monoclinic ordered W0.5Mo0.5O3 [No. 4], +0.75% [100] uniaxial strain by r2SCAN (remark: doubtful: the cells may differ in a second way, such as a distortion that only some of them made, so their differences needn't come from the stated change) -> calculated smallest direct gap 1.731 eV
CrTaSe4, sheet, uniaxial ε = +1.6% along the shortest lattice translation by PBE -> density of states within about 0.2 eV of the Fermi level 0.376 states/eV per atom, spin polarisation near the Fermi level 11.10 %, largest spin moment on one atom 2.423 μB
orthorhombic ZrNbW2N4 [No. 25], (001) in-plane biaxial strain of -1.5% by PET-OMat-S (machine-learned potential) -> energy relative to the unstrained cell 8.778 meV/atom, mean in-plane stress, positive in tension -8.768 GPa
trigonal ordered Cd0.5Hg0.5CuS2 [No. 156] by PET-OMat-S (machine-learned potential) (remark: without LO-TO splitting) -> top optical phonon 303 cm⁻¹
TaRu [P4/mmm] by PBEsol -> density of states within about 0.2 eV of the Fermi level 0.964 states/eV per atom, mean Fermi velocity 5.089 10⁵ m/s
hexagonal ordered InSe0.5S0.5 [No. 187], P-6m2 chemical order, 0% hetero-pairs by PBE+D3(BJ) -> calculated band gap 0.55 eV
tetragonal ordered MgGe0.5Si0.5N2 [No. 82], external pressure of 5 GPa by PBEsol -> change in volume -2.807 %
monoclinic Cd3S2Se [No. 10], (001) in-plane biaxial strain of -2.4% by PBEsol -> lattice constant a 6.564 Å, lattice constant b 3.780 Å, lattice constant c 9.733 Å, density 6.607 g/cm³, mean distance to the nearest neighbour 2.696 Å, shortest distance from Cd to its first shell of neighbours 2.666 Å
trigonal ordered In0.375Ga0.375Al0.25As [No. 156] by GFN1-xTB (tight binding) (remark: without LO-TO splitting) -> top optical phonon 338 cm⁻¹
MnVC2 [P-6m2], -1% uniaxial strain along [0001] by PBEsol -> mean transverse strain 0.276 %
orthorhombic ZrGeO4 [No. 65] by GW (G0W0@PBEsol) -> calculated smallest direct gap 3.026 eV
LiBiTi2O6 [R3], +1% biaxial strain in the (0001) plane by r2SCAN+SOC -> hole mass (harmonic mean over directions) 2.481 m_e, energy relative to the unstrained cell 1.916 meV/atom, mean in-plane stress, positive in tension 2.639 GPa
orthorhombic Pb3Hg3STe5 [No. 47] by PBE -> volume 31.1 Å³ per atom
monoclinic SnSi11 [No. 5] by GFN1-xTB (tight binding) -> calculated smallest direct gap 0.444 eV
Pb2SnTiO6 [P4mm] by PBE0 -> calculated band gap 4.22 eV
YGa5N6 [P2/m] by PBEsol -> volume 10.3 Å³ per atom
inverse Heusler Mn2CoSi [F-43m] by MACE-MPA-0 (machine-learned potential) -> volume 10.8 Å³ per atom
trigonal In2AgSn [No. 164] by PBE -> volume 24.9 Å³ per atom
orthorhombic TaWN2 [No. 44] by PBE -> lattice constant a 2.924 Å, lattice constant b 5.777 Å, lattice constant c 5.041 Å, density 15.32 g/cm³, mean distance to the nearest neighbour 2.207 Å, shortest distance from Ta to its first shell of neighbours 2.213 Å
VWN2Se2 [P4/mmm], -1.5% biaxial strain in the (001) plane by PBE+D3(BJ) -> largest spin moment on one atom 0.756 μB, energy relative to the unstrained cell 12.35 meV/atom, mean in-plane stress, positive in tension -9.628 GPa
trigonal Sc3Ga5BAl3N12 [No. 157], (10-10) in-plane biaxial strain of -3% by PET-MAD-S 1.6 (machine-learned potential) -> energy relative to the unstrained cell 21.84 meV/atom, mean in-plane stress, positive in tension -10.16 GPa
trigonal In2O3 [No. 152], (11-20) in-plane biaxial strain of +1% by r2SCAN -> strain normal to the (11-20) plane -0.920 %
WC-type TaN, (0001) in-plane biaxial strain of -1.2% by MACE-MPA-0 (machine-learned potential) (remark: without LO-TO splitting) -> top optical phonon 471 cm⁻¹
cubic ordered Al0.25Ga0.75P [No. 215] by GW (G0W0@PBE) -> calculated band gap 2.03 eV